First-principles data

Within LAK + defect scattering theory, O in an interstitial position in Al3Li (space group Pm-3m) (remark: not checked against measurements) is found to have a residual resistivity increase per at.% of defects, dilute limit of 7.37 μΩ cm per at.%.